Computed values

CsK2InBr4 [I4/mmm] by PET-OMAD-S (machine-learned potential) (remark: doubtful: the cell and its end members may not have kept one structure) => energy of mixing from K3InBr4 and Cs3InBr4 in the I4/mmm structure 15.39 meV/atom